Simulation summary

compound & symmetry & method & formation energy [eV/atom] \\
\hline
Cs$_2$LiAlH$_6$ & Fm$\bar{3}$m & SevenNet-0+D3(BJ) (machine-learned potential) & -0.3 \\
CoNiInSb & P2$_1$ & DFT-r2SCAN & 0.2 \\